Computed values

Task: estimate the r²SCAN result for ZnAsP (I212121).
Answer: directionally averaged hole effective mass (harmonic mean) 0.241 m_0

Task: estimate the r²SCAN+D3(BJ) result for Nb2MoS5Se (Cm) (remark: without LO-TO splitting).
Answer: ω_max(Γ) 405 cm⁻¹

Task: estimate the LAK result for Sc4CSeS2 (P2/m).
Answer: calculated E_g 0.00 eV

Q: What does r²SCAN give for Na2MgBrClI2 (Immm)?
A: The cell volume per atom is 30.8 Å³ per atom.

Task: estimate the GGA-PBEsol result for Li2MgZnN2 (R3m) (+4.5% shear strain between [11-20] and [1-100]).
Answer: static dielectric constant κ 13.2

Q: What does SCAN give for PbCd2Se3 (Imm2)?
A: The cell volume per atom is 31.8 Å³ per atom.

Q: What does HSE give for Cs3Br2I (P-3m1) (on the lattice of Cs3Cl2I)?
A: The avg. NN distance r_NN is 3.618 Å and the ⟨d⟩ from the Br site to its 6 NNs is 3.589 Å.

Q: What does HSE give for MgLa2Zn (P4/mmm) (remark: without LO-TO splitting)?
A: The ω_max(Γ) is 187 cm⁻¹.

Q: What does mBEEF give for MgAl2GeN4 (Pm)?
A: The m_e* is 0.29 m_0.

Q: What does SCAN give for HfSe (I41md)?
A: The calculated E_g is 0.00 eV.

Q: What does LDA give for Be2Si2P3Sb (C2)?
A: The formation energy per atom is -0.24 eV atom⁻¹.

Q: What does r²SCAN give for Hf2VSi2Ge (Cmmm)?
A: The D(E) averaged from about 0.2 eV below to about 0.2 eV above E_F is 0.587 states/eV per atom.